m-HfO2(-111) (bare, then O exchanged for 2 F, 5.3/nm²), recoil ejection of HfF4 from the surface, outward normal kick, whole HfF4 moiety with shared ligands, anchored by 3 Hf-O, 1 Hf-F and 4 F-Hf bonds, Hf 1.86 Å below the highest atom, 1.31 nm² cell, 0 K
functional: r²SCAN molecular dynamics
remark: not checked against measurements; may be off, as the trajectory didn't conserve energy well; the threshold for a recoil of one of its atoms alone could be quite different
threshold recoil energy (at which the Hf leaves as HfF3): 15.5 eV

α-cristobalite SiO2(101) (4.9 F/nm²) with 1.2 HF/nm² added, recoil ejection of H2O from the surface, H2O kicked as a whole along the outward surface normal, no covalent bonds to the surface, O 0.46 Å below the highest atom, 1.63 nm² cell, 0 K
functional: r²SCAN molecular dynamics
remark: not checked against measurements; may be off, as the trajectory didn't conserve energy well; the threshold for a recoil of one of its atoms alone could be quite different
threshold recoil energy: 0.257 eV
ratio of the threshold recoil energy to the frozen-atom removal energy: 0.97

initially adsorbate-free Mo(110) slab with F added at an areal density of 7.2 nm⁻², recoil ejection of F from the surface, PKA: outermost F with 3 F–Mo bonds to the surface, direction: outward normal, cell: 0.84 nm², temperature: 0 K
functional: r²SCAN molecular dynamics
remark: this method missed its lab check on differences between elements' cohesive energies; the fragment may still share charge with the slab where its flight was stopped; may be off, as the trajectory didn't conserve energy well
threshold recoil energy: 5.57 eV
ratio of the threshold recoil energy to the frozen-atom removal energy: 1.03

initially adsorbate-free TiN(100) slab with H added at an areal density of 1.4 nm⁻², recoil ejection of TiH from the surface, whole TiH group kicked along the outward surface normal, 5 Ti–N bonds to the surface, group's Ti atom 1.75 Å below the topmost atom, 0.71 nm² cell, 0 K
functional: r²SCAN molecular dynamics
remark: not checked against measurements
threshold recoil energy: 8.72 eV
ratio of the threshold recoil energy to the frozen-atom removal energy: 1.02